When interstitial B (B_i) diffusion in zinc-blende SZn (path: the lowest for long-range travel, charge -1) is calculated with DFT-PBEsol (remark: a rival form or path lies close; not checked against measurements), the migration volume (positive if pressure raises the barrier) is -0.6 Å³, the slope of the migration barrier with tensile biaxial strain in the (001) plane (minimum over orientations) is -80 meV/%, the slope of the migration barrier with tensile biaxial strain in the (001) plane (maximum over orientations) is 93 meV/%, the slope of the migration barrier with tensile strain under uniaxial stress along [110] (minimum over orientations) is -87 meV/% and the slope of the migration barrier with tensile strain under uniaxial stress along [110] (maximum over orientations) is 61 meV/%. We ran RPBE on migration of the Mg_Nb–Vac_Nb pair in Nb (path: the lowest for long-range travel) (remark: a rival form or path lies close; the same calculation in PBEsol missed its lab check) and found that its migration volume (positive if pressure raises the barrier) is -0.1 Å³, its slope of the migration barrier with tensile biaxial strain in the (110) plane (minimum over orientations) is -72 meV/%, its slope of the migration barrier with tensile biaxial strain in the (110) plane (maximum over orientations) is 57 meV/%, its slope of the migration barrier with tensile strain under uniaxial stress along [100] (minimum over orientations) is -8 meV/% and its slope of the migration barrier with tensile strain under uniaxial stress along [100] (maximum over orientations) is 5 meV/%. When interstitial Br (Br_i) diffusion in zinc-blende BN (path: the lowest for long-range travel, charge -1) is calculated with DFT-r2SCAN (remark: a rival form or path lies close; not checked against measurements), the migration volume (positive if pressure raises the barrier) is -2.4 Å³, the slope of the migration barrier with tensile biaxial strain in the (001) plane (minimum over orientations) is 40 meV/%, the slope of the migration barrier with tensile biaxial strain in the (001) plane (maximum over orientations) is 122 meV/%, the slope of the migration barrier with tensile strain under uniaxial stress along [110] (minimum over orientations) is -105 meV/% and the slope of the migration barrier with tensile strain under uniaxial stress along [110] (maximum over orientations) is 146 meV/%. When migration of the Re_Pt–Vac_Pt pair in Pt (path: the lowest for long-range travel) is calculated with RPBE (remark: the same calculation in PBEsol missed its lab check), the migration volume (positive if pressure raises the barrier) is 4.9 Å³, the slope of the migration barrier with tensile biaxial strain in the (111) plane (minimum over orientations) is -96 meV/%, the slope of the migration barrier with tensile biaxial strain in the (111) plane (maximum over orientations) is -8 meV/%, the slope of the migration barrier with tensile strain under uniaxial stress along [100] (minimum over orientations) is -109 meV/% and the slope of the migration barrier with tensile strain under uniaxial stress along [100] (maximum over orientations) is 37 meV/%. We ran DFT-HSE06 on interstitial Fe (Fe_i) diffusion in α-quartz GeO2 (P3_121) (path: the lowest for long-range travel along one line, charge +2) (remark: a rival form or path lies close; not checked against measurements) and found that its migration volume (positive if pressure raises the barrier) is 8.0 Å³. When interstitial Si (Si_i) diffusion in c-AsB (path: the lowest for long-range travel, charge 0) is calculated with DFT-r2SCAN (remark: a rival form or path lies close; not checked against measurements), the migration volume (positive if pressure raises the barrier) is -2.3 Å³, the slope of the migration barrier with tensile biaxial strain in the (001) plane (minimum over orientations) is -19 meV/%, the slope of the migration barrier with tensile biaxial strain in the (001) plane (maximum over orientations) is 132 meV/%, the slope of the migration barrier with tensile strain under uniaxial stress along [110] (minimum over orientations) is -105 meV/% and the slope of the migration barrier with tensile strain under uniaxial stress along [110] (maximum over orientations) is 96 meV/%. When migration of the Zn_Ca–Vac_Ca pair in α-CaF2 (path: the lowest for long-range travel, charge -2) is calculated with DFT-r2SCAN (remark: a rival form or path lies close; not checked against measurements), the migration volume (positive if pressure raises the barrier) is 12.6 Å³, the slope of the migration barrier with tensile biaxial strain in the (001) plane (minimum over orientations) is -174 meV/%, the slope of the migration barrier with tensile biaxial strain in the (001) plane (maximum over orientations) is -20 meV/%, the slope of the migration barrier with tensile strain under uniaxial stress along [110] (minimum over orientations) is -74 meV/% and the slope of the migration barrier with tensile strain under uniaxial stress along [110] (maximum over orientations) is 49 meV/%. We ran DFT-HSE06 on migration of the Te_Si–Vac_Si pair in beta-CSi (path: the lowest for long-range travel, charge +1) (remark: a rival form or path lies close; not checked against measurements) and found that its migration volume (positive if pressure raises the barrier) is 13.1 Å³, its slope of the migration barrier with tensile biaxial strain in the (001) plane (minimum over orientations) is -377 meV/%, its slope of the migration barrier with tensile biaxial strain in the (001) plane (maximum over orientations) is -106 meV/%, its slope of the migration barrier with tensile strain under uniaxial stress along [110] (minimum over orientations) is -199 meV/% and its slope of the migration barrier with tensile strain under uniaxial stress along [110] (maximum over orientations) is 11 meV/%. When interstitial Mn (Mn_i) diffusion in cubic O3Sc2 (Ia-3) (path: the lowest for long-range travel, charge +3) is calculated with DFT-r2SCAN (remark: a rival form or path lies close; not checked against measurements), the migration volume (positive if pressure raises the barrier) is 5.3 Å³. When Sn migration by the vacancy mechanism in θ-TaN (P-6m2) (path: the lowest for long-range travel, on Ta's site, paired with a vacancy of Ta) is calculated with DFT-r2SCAN (remark: a rival form or path lies close; not checked against measurements), the migration volume (positive if pressure raises the barrier) is 2.6 Å³, the slope of the migration barrier with tensile biaxial strain in the (001) plane is -121 meV/%, the slope of the migration barrier with tensile strain under uniaxial stress along [100] (minimum over orientations) is -112 meV/% and the slope of the migration barrier with tensile strain under uniaxial stress along [100] (maximum over orientations) is 68 meV/%. We ran DFT-r2SCAN on interstitial Fe (Fe_i) diffusion in theta-Al2O3 (path: the lowest for long-range travel along one line, charge +3) (remark: a rival form or path lies close; not checked against measurements) and found that its migration volume (positive if pressure raises the barrier) is -1.2 Å³.